Calculated properties

* single Cr atom adsorbed at a close-packed step of Al(100): RPBE (remark: the same calculation in r2SCAN+rVV10 missed its lab check on barriers) energy barrier for adatom hops across the upper terrace 0.620 eV, hopping activation energy along the base of the step 0.331 eV, downhill hopping barrier across the step, from the upper edge 0.856 eV, additional step-edge barrier for hopping down, taken as descent saddle energy minus terrace saddle energy 0.196 eV, activation energy for step descent via the exchange mechanism, starting at the upper edge 0.289 eV, excess energy of the exchange-descent transition state over the terrace-diffusion transition state -0.371 eV
* interstitial O near the interface of amorphous Al2O3 on amorphous SiO2, 2.0 Å into the amorphous Al2O3 from interface 1, bonded to 1 Al + 1 O at charge +1, bonded to 3 Al at charge -2: HSE06 (remark: one site in one model; the glass itself may hold the carrier; includes a wider rearrangement of the stack; not converged with the cell's size; this method missed its lab check; includes rebonding) charge transition level above the a-Al2O3 VBM for +1 → 0, at the fixed geometry of the initial charge state 3.36 eV, relaxation energy after the vertical transition from charge +1 to 0 2.67 eV, offset ΔQ of the potential energy minima in the configuration coordinate diagram, +1/0 16.2 amu^½ Å
* Ta4N5 (space group I4/m, tetragonal), interstitial vanadium diffusion: PBEsol on r²SCAN geometries (remark: not checked against measurements) migration energy along [001] 5.18 eV, upper bound on the migration barrier for three-dimensional diffusion 5.63 eV, transition-state solution energy of V, highest saddle, vs. elemental bulk V 5.21 eV
* amorphous SiO2 with an amorphous HfO2 overlayer, O atom (bonded to 3 Hf at 2.01 to 2.14 Å; 2.9 Å from the defect's centre; 2.4 Å into the amorphous HfO2 from the interface) at an O vacancy with added 2 H (charge 0; 0.6 Å into the amorphous HfO2 from the interface) in a stack: PBEsol ΔSCF on HSE06 geometries (remark: atoms' shifts narrowly missed their lab check; one small model of the interface; includes a wider rearrangement of the stack) defect-induced shift in the O 1s binding energy of the same atom -0.14 eV, initial-state contribution to the O 1s core-level shift relative to the same atom without the defect -0.05 eV, final-state contribution to the O 1s core-level shift relative to the same atom without the defect -0.09 eV
* Hf_In point defect close to the interface of amorphous HfO2 on amorphous In3GaZn2O8, a-In3GaZn2O8 side, 4.6 Å from interface 1, site with 6 O nearest neighbors: r2SCAN (remark: one site in one model; shallow levels aren't counted) stable charge state q for any E_F in the a-In3GaZn2O8 gap 1 e
* In-Ga-Zn oxide (amorphous, 3:1:2 metal atomic ratio), O atom (bonded to 3 In and 1 Zn; to 2 In and 2 Zn without the defect; 2.78 Å from the defect) at two interstitial H from a split H2 (charge 0; as one H on metal and a hydroxyl; the metals nearest to either H are Zn at 1.6 Å, Zn at 1.9 Å, Ga at 2.3 Å, Zn at 2.5 Å and In at 2.7 Å): r2SCAN (remark: not checked against measurements; a learned potential made the glass; includes a lasting rearrangement of the glass; with the core hole its sign may differ) initial-state chemical shift of the O 1s binding energy from its mean in the defect-free film -0.37 eV, initial-state O 1s core-level binding energy shift relative to the same atom in the defect-free structure -0.10 eV
* amorphous In-Ga-O with In:Ga = 1:5, metal with a share of the trapped electrons at an O vacancy (charge 0): LAK on r²SCAN geometries (remark: such values missed their lab check; a learned potential made the glass; some sites include a lasting rearrangement of the glass) gallium-71 quadrupolar coupling magnitude C_Q averaged across 50 sites where the atom is gallium 23.1 MHz, minimum absolute ⁷¹Ga quadrupolar coupling constant C_Q among 50 sites where that atom is Ga 9.6 MHz, absolute ⁷¹Ga C_Q (highest of 50 sites where that metal is Ga) 36.1 MHz, ⁷¹Ga NMR C_Q magnitude spread (1σ, 50 sites where that atom is Ga) 6.0 MHz, average absolute C_Q of ⁷¹Ga, 40 sites with 3 O neighbours 23.6 MHz, average absolute C_Q of ⁷¹Ga, 10 sites with 4 O neighbours 21.3 MHz
* alpha-aluminium oxide (space group R-3c, rhombohedral), Pb_Al defect, charge 0, spin 1/2, about C3 symmetry, nucleus: O with 3 Al at 1.84 to 1.96 Å and 1 Pb at 2.33 Å, 2.33 Å from the atom with the most spin, mean of 3 alike: HSE06 atomic p spin population ρ_p (PAW sphere) 0.036 electrons